{"formula": "ZnAlF5", "sg": "Immm", "xc": "HSE06", "computed least direct gap [eV]": 8.02, "computed band gap with spin-orbit coupling [eV]": 7.95}
{"formula": "Ca2Zn3Al5", "sg": "Ibam", "xc": "r2SCAN", "plasma frequency [eV]": 4.69, "rms Fermi velocity [×10⁵ m/s]": 7.54, "resistivity times mean free path [×10⁻¹⁶ Ω m²]": 18.4, "lowest plasma frequency [eV]": 3.62, "highest plasma frequency [eV]": 5.28, "resistivity times mean free path along best axis [×10⁻¹⁶ Ω m²]": 15.8}
{"formula": "HfZrMoPd", "sg": "P4mm", "xc": "r2SCAN", "absorption of a small sphere in water (400 to 700 nm) [μm²/μm³]": 12, "absorption of a small sphere in water (700 to 1350 nm) [μm²/μm³]": 4.8}
{"formula": "C42H22N8O2", "sg": "C2", "xc": "r²SCAN+rVV10 shifted to the HSE06 gap", "computed onset above band gap [eV]": 0.11, "onset of direct absorption at 10 per μm [eV]": 2.53, "direct absorption at 589 nm [per μm]": 0.097, "efficiency of an ideal solar cell 0.5 μm thick by direct absorption [%]": 20.2}
{"formula": "SrB2S4", "sg": "Cc", "xc": "r2SCAN", "electrons per atom (filled shells, B 2p)": 2.3, "electrons per atom (filled shells, S 3p)": 4.5, "band centre from the valence band top (filled shells, S 3p) [eV]": -2.49}
{"formula": "La2Ag4Zn3", "sg": "Fmmm", "xc": "r2SCAN", "width of hyperbolic range [eV]": 0.00, "mean interband ε2 from 800 to 2500 nm": 43}
{"formula": "Pb2SCl2", "sg": "P-3m1", "xc": "r²SCAN+rVV10", "volume [Å³ per atom]": 28.6}
{"formula": "VW6Mo", "sg": "Cmmm", "xc": "r2SCAN", "reflectance (450 nm) [%]": 53, "reflectance (550 nm) [%]": 55, "reflectance (633 nm) [%]": 58, "reflectance (650 nm) [%]": 58}
{"formula": "Tb5Sb3", "sg": "P63/mcm", "xc": "r²SCAN+rVV10", "electrons per atom (filled shells, Tb 5d)": 2.3, "band centre from the Fermi level (filled shells, Tb 5d) [eV]": -1.96, "electrons per atom (filled shells, Sb 5s)": 1.5, "band centre from the Fermi level (filled shells, Sb 5s) [eV]": -9.89, "electrons per atom (filled shells, Sb 5p)": 3.7, "band centre from the Fermi level (filled shells, Sb 5p) [eV]": -3.15}
{"formula": "CrPt2Cu", "sg": "P4/mmm", "xc": "r2SCAN", "nearest neighbours (Cr–Pt) [Å]": 2.68, "nearest neighbours (Pt–Cu) [Å]": 2.68}
{"formula": "CuCoGaF6", "sg": "P-31c", "xc": "r²SCAN+U", "Curie Weiss temperature [K]": -1.6}
{"formula": "Ca3Sn2S7", "sg": "P63", "xc": "r²SCAN+rVV10 shifted to the HSE06 gap", "refractive index at 589 nm (across c)": 2.29, "refractive index at 589 nm (along c)": 2.40}